Crystal  Symmetry  System  Functional  Remark  p contribution to the site's PAW-sphere spin magnetisation [electrons]
wurtzite AlN  P6_3mc, No. 186  oxygen on the nitrogen site next to scandium on the aluminum site, charge 0, spin 1/2, about C1 symmetry, nucleus: O with 3 Al at 1.84 to 1.96 Å and 1 Sc at 2.14 Å, part of the defect, 2.14 Å from the atom with the most spin  HSE06  -  0.028
sapphire (Al2O3)  -  chlorine on the oxygen site next to magnesium on the aluminum site, charge +1, spin 1/2, about C1 symmetry, nucleus: O with 3 Al at 1.86 to 2.02 Å, with the most spin  HSE06  this charge is never the stable one  0.556
m-HfO2  -  calcium on the hafnium site, charge -1, spin 1/2, about C1 symmetry, nucleus: O with 3 Hf at 2.04 to 2.16 Å, 2.65 Å from the atom with the most spin  HSE06  this charge is never the stable one  0.066
monoclinic ZrO2  -  fluorine on the oxygen site next to lanthanum on the zirconium site, charge +1, spin 1/2, on the O site with 3 Zr at a mean 2.09 Å, about C1 symmetry, nucleus: O with 2 Zr at 2.06 to 2.12 Å, 1 O at 2.10 Å and 1 La at 2.36 Å, with the most spin  HSE06  a lower, rearranged state exists  0.422